First-principles data

According to r2SCAN+rVV10, BaCu2Te2 (Pnma) has a κ_lat along the a axis at room temperature from the phonon Boltzmann equation in r2SCAN of 0.39 W/m·K, a lattice thermal conductivity along the b axis at room temperature (BTE, r2SCAN) of 0.61 W/m·K, a lattice thermal conductivity κ_L in the c direction at room temperature from the phonon BTE with the r2SCAN functional of 0.51 W/m·K, a phonon mean free path at 50% cumulative lattice thermal conductivity at room temperature (BTE, r2SCAN) of 2.6 nm, a lattice contribution to the thermal conductivity at room temperature (directional average, single isotope per element, r2SCAN + BTE) of 0.50 W/m·K and a four-phonon contribution to the total scattering rate of heat-carrying phonons at room temperature (BTE, r2SCAN) of 31.3 %. Experimentally, BaCu2Te2 (Pnma) has a thermal conductivity of 2.3 W/(m K) (α-BaCu2S2 type, 300 K, as-prepared, degenerate semiconductor).